DFT results

Calculations on Mn6GaGe (P4/mmm) (-2% biaxial strain in the (100) plane) with HSEsol yield an average DOS within approximately ±0.2 eV of the Fermi level of 0.345 states/eV per atom, a spin polarization around the Fermi energy of 19.94 % and a highest spin moment of any atom of 4.383 μB.
Calculations on orthorhombic Co₂Ni₂Cu₃ (Imm2) with optB88-vdW yield an average DOS within approximately ±0.2 eV of the Fermi level of 1.075 states/eV per atom, a spin polarization around the Fermi energy of -67.73 % and a highest spin moment of any atom of 1.541 μB.
With TM, we obtain for MgPtNiIn (F-43m) (at 8 GPa) an average DOS within approximately ±0.2 eV of the Fermi level of 0.494 states/eV per atom and a mean Fermi velocity ⟨vF⟩ of 6.823 10⁵ m/s.
With DFT (PBEsol), we obtain for BaSr2Cu4 (Immm) an average DOS within approximately ±0.2 eV of the Fermi level of 0.528 states/eV per atom.
With HSE06 hybrid DFT, we obtain for rhombohedral ordered Ge₀.₁₂₅Si₀.₈₇₅ (R3̄m) ((0001)-plane biaxial strain: +0.8%) an average DOS within approximately ±0.2 eV of the Fermi level of 0.370 states/eV per atom, an E(ε) − E(0) of 1.419 meV per atom and a ⟨σ∥⟩ (tension positive) of 1.298 GPa.
With DFT (PBEsol), we obtain for tetragonal Ni₂CoAl₃ (P4/mmm) an average DOS within approximately ±0.2 eV of the Fermi level of 0.505 states/eV per atom, a modulus of rigidity (Hill average) of 88.47 GPa, a Hill-averaged Young's modulus of 227.9 GPa, an elastic stiffness c11 of 253.8 GPa, an elastic stiffness c12 of 135.4 GPa and an elastic stiffness c13 of 151.8 GPa.
Calculations on tetragonal ordered Mg₀.₂₅Zn₀.₇₅Co (P4/mmm) with HSE06 hybrid DFT yield an average DOS within approximately ±0.2 eV of the Fermi level of 0.240 states/eV per atom, a spin polarization around the Fermi energy of 13.37 % and a highest spin moment of any atom of 1.926 μB.
With HSE06 hybrid DFT, we obtain for tetragonal Fe₃Co₃Ni (I4mm) (ε_biax = +2.4% in the (110) plane, all other strains zero) an average DOS within approximately ±0.2 eV of the Fermi level of 0.451 states/eV per atom, a spin polarization around the Fermi energy of -58.88 % and a highest spin moment of any atom of 3.196 μB.
Calculations on tetragonal ordered In₀.₂₅Al₀.₇₅P (I4/mmm) with WC yield an average DOS within approximately ±0.2 eV of the Fermi level of 0.428 states/eV per atom.
With r2SCAN meta-GGA, we obtain for Cu2Bi (P63/mmc) an average DOS within approximately ±0.2 eV of the Fermi level of 0.369 states/eV per atom.
With DFT (PBEsol), we obtain for tetragonal Co₄Mo₃ (I4/mmm) (remark: doubtful) an average DOS within approximately ±0.2 eV of the Fermi level of 1.104 states/eV per atom.
With DFT (PBEsol), we obtain for monoclinic PdPtTi₂ (Pm) an average DOS within approximately ±0.2 eV of the Fermi level of 1.001 states/eV per atom and a mean Fermi velocity ⟨vF⟩ of 3.137 10⁵ m/s.
With DFT (PBEsol), we obtain for monoclinic ScSi₂ (C2/m) an average DOS within approximately ±0.2 eV of the Fermi level of 0.417 states/eV per atom.
With DFT (PBEsol), we obtain for ScAg4Sn (F-43m) an average DOS within approximately ±0.2 eV of the Fermi level of 0.676 states/eV per atom.
With r2SCAN meta-GGA, we obtain for cubic CmO₂ (Fm3̄m) ((111)-plane biaxial strain: -1%) (remark: doubtful) an average DOS within approximately ±0.2 eV of the Fermi level of 0.583 states/eV per atom, a mean Fermi velocity ⟨vF⟩ of 2.013 10⁵ m/s and a spin polarization around the Fermi energy of 100 %.
With r2SCAN meta-GGA, we obtain for trigonal Ni₇Pd₂ (P3̄1m) an average DOS within approximately ±0.2 eV of the Fermi level of 1.230 states/eV per atom, a spin polarization around the Fermi energy of -77.77 % and a highest spin moment of any atom of 0.814 μB.
With DFT (PBEsol), we obtain for monoclinic CdSnS (P2₁/m) an average DOS within approximately ±0.2 eV of the Fermi level of 0.272 states/eV per atom, a modulus of rigidity (Hill average) of 9.57 GPa, a Hill-averaged Young's modulus of 26.16 GPa, a Poisson's ratio (Voigt–Reuss–Hill average) of 0.367, a polycrystalline P-wave velocity of 2.770 km/s and a transverse wave speed cT in a polycrystalline solid of 1.268 km/s.
With rVV10, we obtain for tetragonal Fe₂CrCSn (P4/mmm) ((001)-plane biaxial strain: +1%) an average DOS within approximately ±0.2 eV of the Fermi level of 0.760 states/eV per atom, a spin polarization around the Fermi energy of -29.05 %, a highest spin moment of any atom of 1.465 μB, a MAE per atom (> 0 for easy axis) of 0.067 meV per atom, a uniaxial magnetocrystalline anisotropy constant Ku (positive for easy axis) of 0.877 MJ/m³ and a μ_orb of the most magnetic element of 0.033 μB.
With r2SCAN+SOC, we obtain for tetragonal LaOs₂Zn₂C (P4/mmm) an average DOS within approximately ±0.2 eV of the Fermi level of 0.505 states/eV per atom.
Calculations on tetragonal Mn₂RuAuSb₂ (P4̄m2) with r2SCAN meta-GGA yield an average DOS within approximately ±0.2 eV of the Fermi level of 0.533 states/eV per atom, a spin polarization around the Fermi energy of 18.46 % and a highest spin moment of any atom of 4.057 μB.
With DFT (PBEsol), we obtain for tetragonal Fe₅PtPd₃Ni (P4mm) (ε_biax = -1.5% in the (100) plane, all other strains zero) an average DOS within approximately ±0.2 eV of the Fermi level of 0.687 states/eV per atom, a spin polarization around the Fermi energy of -53.95 %, a highest spin moment of any atom of 2.826 μB and a ⟨σ∥⟩ (tension positive) of -8.165 GPa.
With BEEF-vdW, we obtain for trigonal Ta₃Mo₂CN₄ (P3m1) an average DOS within approximately ±0.2 eV of the Fermi level of 0.245 states/eV per atom.
Calculations on tetragonal YRh₂B₂C (I4/mmm) (at p = 10 GPa) with TM yield an average DOS within approximately ±0.2 eV of the Fermi level of 0.323 states/eV per atom.
Calculations on rhombohedral Nb₂Co₃Cu (R3̄m) ((101̄0)-plane biaxial strain: +2%) with r2SCAN meta-GGA yield an average DOS within approximately ±0.2 eV of the Fermi level of 1.308 states/eV per atom, an E(ε) − E(0) of 13.40 meV per atom and a ⟨σ∥⟩ (tension positive) of 8.227 GPa.